First-principles data

[detailed balance with unit sticking on rev-vdW-DF2] CH3/Mo(321) adsorption system (remark: this method missed its lab check on binding energies): base-10 logarithm of the desorption rate constant in s⁻¹ at 200 °C = -13.0, base-10 logarithm of the desorption rate constant in s⁻¹ at 300 °C = -7.9, base-10 logarithm of the desorption rate constant in s⁻¹ at 400 °C = -4.4